Simulation summary

amorphous InGaZnO4 quenched at 270 K/ps, In atom (neighbours O at 2.10, 2.13, 2.15 and 2.17 Å; nearest metal Zn at 3.15 Å; 1.93 Å from the defect) with the most spin in its sphere at an O vacancy (charge +1; the missing O was bonded to 2 In, 1 Ga and 1 Zn; nearest metals In at 1.9 Å, Zn at 2.3 Å, In at 2.8 Å, Ga at 3.3 Å and Ga at 3.4 Å)
functional: LAK on r2SCAN geometries
remark: a learned potential made the glass; it may ionize in a larger cell; this form is never the stable one in HSE06
net s spin on the atom (in its PAW sphere): 0.153 electrons
net p spin on the atom (in its PAW sphere): 0.082 electrons
net d spin on the atom (in its PAW sphere): 0.001 electrons